{"formula": "wurtzite GaN with Zn on 8.33% of the cation sites and Si on 8.33% of the cation sites", "case": "(0001) film at -2% biaxial strain, one quasi-random Ga40Zn4Si4N48 cell, uniform polarization reversal through the layered hexagonal structure", "xc": "r2SCAN+rVV10", "remark": "not checked against measurements", "polarisation switching barrier [meV per formula unit]": 653.2, "energy of the switched state relative to the initial state, with the dopant sites unchanged [meV per formula unit]": 0.9, "spontaneous polarization P_s (half the switched charge along c) [μC cm⁻²]": 144.2}